Computed values

We ran r2SCAN+U on a (100) slab of triclinic Fe9NiAgF30 (P-1) and found that its surface energy is 0.67 J m-2.
We ran r²SCAN on a (001) slab of orthorhombic ReZrSi (Pnma) and found that its surface energy is 2.31 J m-2.